DFT results

At the r2SCAN+rVV10 level, the tetragonal AlInP2(100) [zincblende (110)]/orthorhombic calcium orthostannate (101) interface shows a work of separation of 1.35 J/m², a shortest distance across of 1.74 Å and an interface dipole of 1.94 eV.

According to r2SCAN+rVV10, the MAX-phase Ti2AlN(0001)/rhombohedral zinc metagermanate (0001) interface (remark: this method failed a lab check: work of separation) has a work of separation of 2.24 J/m².

According to r2SCAN+rVV10, the fcc aluminum(110)/tetragonal copper indium diselenide (110) interface (remark: this method failed a lab check: work of separation) has a work of separation of 1.21 J/m².

At the r2SCAN+rVV10 level, Pnma GdScO3(001) on P4mm BaTiO3(110) shows a work of separation of 2.88 J/m², a shortest distance across of 1.96 Å and an interface dipole of 0.222 eV.

At the r2SCAN+rVV10 level, the tetragonal Mo3B2(100)/monoclinic Co2Al9(001) interface, fit 2 shows a work of separation of 5.04 J/m², a shortest distance across of 2.11 Å and a contact potential of -0.495 eV.

At the r2SCAN+rVV10 level, the indium monoselenide (0001) [P-6m2]/orthorhombic Cs2P3(111) interface shows a work of separation of 0.270 J/m², a shortest distance across of 3.63 Å and an interface dipole of 1.89 eV.

According to r2SCAN+rVV10, the cubic YZn(110)/α-GaGeTe(0001) interface (remark: this method failed a lab check: work of separation) has a work of separation of 0.880 J/m².

According to r2SCAN+rVV10, the tetragonal zirconia(001)/orthorhombic Y3TaO7(010) interface, fit 2 has a work of separation of 1.68 J/m², a shortest distance across of 2.12 Å and an interface dipole of -0.193 eV.

At the r2SCAN+rVV10 level, the hexagonal tantalum diboride (10-12)/tetragonal iron trigallide (001) interface (remark: this method failed a lab check: work of separation) shows a work of separation of 3.28 J/m².

According to r2SCAN+rVV10, the cubic lead selenide (110)/rhombohedral strontium cyanamide (11-20) interface has a work of separation of 0.823 J/m², a shortest distance across of 2.53 Å and an interface dipole of 1.27 eV.

According to r2SCAN+rVV10, the rhombohedral RbHoS2(10-14)/cubic indium phosphide (110) interface has a work of separation of 0.634 J/m², a shortest distance across of 2.62 Å and an interface dipole of -1.32 eV.

According to r2SCAN+rVV10, Im-3m Mo(100) on I41/amd Mo2N(001) has a work of separation of 5.98 J/m², a shortest distance across of 2.07 Å and a contact potential of 0.384 eV.

According to r2SCAN+rVV10, the hexagonal niobium diselenide (0001)/tetragonal Na2HgO2(110) interface (remark: this method failed a lab check: work of separation) has a work of separation of 0.360 J/m².

At the r2SCAN+rVV10 level, P-3m1 TiSe2(0001) on I-42d CuInS2(101) (remark: this method failed a lab check: work of separation) shows a work of separation of 0.274 J/m².

According to r2SCAN+rVV10, the body-centered tetragonal indium(110)/α-V2C(111) interface has a work of separation of 2.75 J/m², a shortest distance across of 2.37 Å and a contact potential of 0.353 eV.

At the r2SCAN+rVV10 level, the hexagonal hafnium(10-10)/trirutile magnesium bismuthate (100) interface (remark: this method failed a lab check: work of separation) shows a work of separation of 10.6 J/m².